{"compound": "MgVReO7", "space_group": "R3", "method": "r²SCAN+U", "density [g/cm³]": 3.38, "energy above competing phases [meV/atom]": 82}
{"compound": "ordered Cs0.2Li0.8Cl", "space_group": "Cmmm, orthorhombic", "method": "DFT-PBE", "density [g/cm³]": 2.43, "energy above competing phases [meV/atom]": 29, "cohesive energy [eV/atom]": 3.31}
{"compound": "Mn3Ir4", "space_group": "Immm, orthorhombic", "method": "DFT-r2SCAN", "density [g/cm³]": 16.18, "energy above competing phases [meV/atom]": 35, "cohesive energy [eV/atom]": 5.83, "states at Fermi level [per eV per atom]": 0.61}
{"compound": "AgCr2O4(SO4)2", "space_group": "P-1", "method": "DFT-r2SCAN", "density [g/cm³]": 3.26, "energy above competing phases [meV/atom]": 54, "cohesive energy [eV/atom]": 4.35, "states at Fermi level [per eV per atom]": 0.08}